Calculated properties

LAK on r2SCAN geometries predicts that an O vacancy (charge +1; the missing O was bonded to 1 In, 1 Ga and 1 Zn; nearest metals Ga at 1.9 Å, Zn at 2.3 Å, In at 2.5 Å, Zn at 3.2 Å and In at 3.4 Å) in non-crystalline InGaZnO$_{4}$ (remark: not checked against measurements; a learned potential made the glass; it may ionize in a larger cell; this form is never the stable one in HSE06) has a standard deviation σ of the entire In, Ga and H hyperfine pattern in ESR of 86.6 mT, an RMS field spread σ$_{B}$ of the whole In, Ga and H EPR hyperfine pattern about its center of gravity (largest single-nucleus contribution excluded) of 38.5 mT and a spin-density participation ratio normalised to a cell of about 170 atoms of 0.045.